{"compound": "Si0.5Ge0.5(100)-(2×1), with one H on each dimer atom", "system": "etch step H2O2(g) → H2O (near the surface, with no covalent bond to it) + O (on the site's neighbour Ge and a further Ge), with the surface's Ge-Ge parted (the first reaction of H2O2 near the Si-Ge back bond of (*Ge)(*GeH)(*Si)SiH), near the site: one Ge that starts bonded to Si at 2.40, Ge at 2.43, Ge at 2.45 and Ge at 2.45 Å, 1.22 nm² cell", "method": "r2SCAN+rVV10", "remark": "this method missed its lab check on barriers; a structure isn't fully relaxed; another bond may react more easily; one random arrangement of the alloy", "reverse barrier [eV]": 1.88}
{"compound": "pristine Mo(110)", "system": "band of the twist of NH2 bonded to two Mo (one mode per cell) at the reacting site before the step NH2* → NH* + H* (earlier: NH2 is adsorbed alone), cell covering 1.1 square nanometres", "method": "r2SCAN+rVV10", "remark": "not checked against measurements", "infrared intensity (per cell, field normal to the surface) [km/mol]": 0.0}
{"compound": "amorphous indium zinc oxide with an atomic In:Zn ratio of 5:1", "system": "O atom (bonded to 3 In at 2.11 to 2.14 Å), defect-free quenched configuration #6", "method": "LAK on r2SCAN geometries", "remark": "such values missed their lab check; a learned potential made the glass", "quadrupole coupling C_Q of ¹⁷O [MHz]": 4.32}
{"compound": "wurtzite beryllium monoxide", "system": "Li-vacancy pair (Li_Be–V_O), global-minimum configuration found for each charge state", "method": "DFT-r2SCAN", "remark": "not checked against measurements", "lowest principal value of the elastic dipole (positive if it expands the crystal) (charge +1, Fermi level at the valence band top) [eV]": 6.5, "middle principal value of the elastic dipole (positive if it expands the crystal) (charge +1, Fermi level at the valence band top) [eV]": 10.3, "highest principal value of the elastic dipole (positive if it expands the crystal) (charge +1, Fermi level at the valence band top) [eV]": 13.0}
{"compound": "O vacancy near the interface of amorphous SiO2 on single-layer MoS2", "system": "3.2 Å into the amorphous SiO2 from interface 1, total charge 0, reaction: Si-Si + H2O → Si-OH + H-Si", "method": "RPBE + transition-state theory with a kT/h prefactor", "remark": "one path at one site in one model; an end point may not be fully relaxed; may include a change elsewhere in the stack; the reactants have a lower arrangement; not checked against measurements", "log10 of the zero-point-corrected forward rate per second (at 125 °C)": -1.3, "log10 of the zero-point-corrected forward rate per second (at 400 °C)": 4.7}
{"compound": "monoclinic zirconium oxide", "space_group": "P21/c", "system": "Ga-N pair (Ga_Zr–N_O), global-minimum configuration found for each charge state", "method": "DFT-r2SCAN", "remark": "not checked against measurements", "relaxation volume (charge +3, Fermi level at the valence band top) [Å³]": 4.4, "relaxation volume (charge +3, Fermi level at the conduction band bottom) [Å³]": 4.8}
{"compound": "amorphous InGaZnO_x (In/Ga/Zn molar ratio 5/1/6)", "system": "Zn atom (bonded to 4 O; 2.80 Å from the defect) at an O vacancy holding two H (charge 0; as two H on metals; the missing O was bonded to 1 In and 2 Zn; nearest metals Zn at 1.9 Å, In at 2.1 Å, Zn at 2.1 Å, Zn at 2.8 Å and Zn at 3.0 Å)", "method": "LAK on r2SCAN geometries", "remark": "such values missed their lab check; a learned potential made the glass; includes a lasting rearrangement of the glass", "quadrupole coupling C_Q of ⁶⁷Zn [MHz]": 27.0}
{"compound": "polar orthorhombic hafnium dioxide", "space_group": "Pca21", "system": "Y-Zr pair (Y_Hf–Zr_Hf), charge +1, spin 1, about C1 symmetry, nucleus: O with 2 Hf at 2.10 to 2.14 Å, 1 O at 2.31 Å and 1 Y at 2.37 Å, 4.39 Å from the atom with the most spin", "method": "r2SCAN on HSE06 geometries", "remark": "the electron may be partly the host's own", "quadrupole coupling eQVzz/h of ¹⁷O [MHz]": -8.24, "net spin on the atom (in its Voronoi cell) [electrons]": 0.514}
{"compound": "sapphire (aluminium oxide)", "system": "C-Mg pair (C_Al–Mg_Al), charge +3, spin 3/2, about C1 symmetry, nucleus: O with 3 Al at 1.87 to 2.01 Å, 2.75 Å from the atom with the most spin", "method": "DFT-HSE06", "remark": "the ground state is unsure", "principal ¹⁷O hyperfine value (smallest in size) [MHz]": 17.9, "principal ¹⁷O hyperfine value (middle in size) [MHz]": 19.6, "principal ¹⁷O hyperfine value (largest in size) [MHz]": -92.3, "core-polarization part of the isotropic ¹⁷O hyperfine coupling [MHz]": 31.8}
{"compound": "amorphous InGaZnO_x (In/Ga/Zn molar ratio 2/3/1)", "system": "O atom (bonded to 2 Ga and 1 Zn; 3.65 Å from the defect) at an O vacancy holding two H (charge 0; as two H on metals; the missing O was bonded to 2 In and 1 Ga; nearest metals Ga at 1.8 Å, In at 2.1 Å, In at 2.5 Å, Ga at 3.0 Å and Zn at 3.0 Å)", "method": "DFT-r2SCAN", "remark": "not checked against measurements; a learned potential made the glass; with the core hole its sign may differ", "initial-state O 1s binding-energy shift (relative to its element's mean in the defect-free film) [eV]": -0.01, "initial-state O 1s binding-energy shift (relative to the same atom without the defect) [eV]": 0.36}
{"compound": "bare Ru(10-10)", "system": "ordered monolayer of the amine C4H11N (R-NH2 → RNH2*, R = butyl), 3.49 molecules per nm², 2 per cell", "method": "optB88-vdW on rev-vdW-DF2 geometries", "remark": "not checked against measurements; noisy by about 0.05 eV", "work function of the uncoated surface [eV]": 5.04}
{"compound": "amorphous InGaZnO_x (In/Ga/Zn molar ratio 4/2/3)", "system": "O atom (bonded to 1 In, 1 Ga and 1 Zn; 3.18 Å from the defect) at an O vacancy (charge 0; the missing O was bonded to 1 In, 1 Ga and 1 Zn; nearest metals Ga at 1.7 Å, Zn at 1.9 Å, In at 2.4 Å, Zn at 3.0 Å and Zn at 3.5 Å)", "method": "DFT-r2SCAN", "remark": "not checked against measurements; a learned potential made the glass; with the core hole its sign may differ", "initial-state O 1s binding-energy shift (relative to its element's mean in the defect-free film) [eV]": -0.42, "initial-state O 1s binding-energy shift (relative to the same atom without the defect) [eV]": 0.04}
{"compound": "gaseous SiMeI3", "system": "name: triiodo(methyl)silane", "method": "binary-encounter-Bethe (BEB) theory on G0W0 levels//ωB97X-D3(BJ)", "remark": "not checked against measurements", "total electron-impact ionization cross section at 70 eV [Å²]": 22.5, "total electron-impact ionization cross section at 100 eV [Å²]": 20.6, "total electron-impact ionization cross section at 200 eV [Å²]": 14.9, "total electron-impact ionization cross section at 500 eV [Å²]": 8.19, "total electron-impact ionization cross section at 1000 eV [Å²]": 4.82}
{"compound": "β-Si3N4(0001) with 6.0 NH2 and 6.0 NH per nm²", "system": "reaction NH2* + aniline → NHPh* + NH3 (surface group's replacement), 1.50 nm² cell", "method": "transition-state theory on HSE06-D3(BJ)//r2SCAN+rVV10", "remark": "not checked against measurements", "log10 of the rate constant of crossing the barrier in s⁻¹ (from the adsorbed state, 100 °C)": -17.2, "log10 of the rate constant of crossing the barrier in s⁻¹ (from the adsorbed state, 200 °C)": -11.0, "log10 of the rate constant of crossing the barrier in s⁻¹ (from the adsorbed state, 300 °C)": -6.9, "log10 of the rate constant of crossing the barrier in s⁻¹ (from the adsorbed state, 400 °C)": -4.0}
{"compound": "OsAl", "space_group": "Pm-3m", "system": "substitutional Pt on the Os site (Pt_Os)", "method": "optB86b-vdW on r2SCAN geometries", "remark": "not checked against measurements", "solution energy (against bulk Pt and bulk Os) [eV]": -1.59}
{"compound": "gas-phase ion-pair formation e⁻ + SnH(NMe2) → SnH⁻ + NMe2⁺ (rearranged) + e⁻", "method": "B2GP-PLYP-D3(BJ)//ωB97X-D3(BJ)", "remark": "not checked against measurements", "thermochemical threshold energy at 0 K [eV]": 7.43}